- Ba2SnBiO6 (Fm-3m): DFT-r2SCAN electronic DOS in a window of about ±0.2 eV centered on the Fermi energy 0.110 states/eV per atom
- LiSc2BiO6 (R3): DFT-PBEsol direction-averaged optical dielectric constant 5.112, n∞ (orientational average) 2.261, Δn (ne − no) -0.078
- TiB (P21/m): DFT-HSE06 electronic DOS in a window of about ±0.4 eV centered on the Fermi energy 0.357 states/eV per atom, frequency of the highest optical mode at Γ in the computed cell 770.7 cm-1
- RuRh4Al5 (P4/m): DFT-PBEsol formation enthalpy -1.04 eV/atom
- Zn3S2Se (Imm2): HISS calculated VBM–CBM gap 3.42 eV
- SrInGaSnO6 (R3): DFT-PBEsol (remark: without LO-TO splitting) highest phonon wavenumber at q = 0 (without LO–TO splitting) 638 cm-1
- Ca3W2N6 (I4/mmm): DFT-PBEsol compression modulus 150 GPa
- Sb3AlPAs3 (R3m): DFT-r2SCAN (remark: doubtful: it relaxed to a cell whose proportions differ from the given one's by over 8%) volume 33.0 Å³ per atom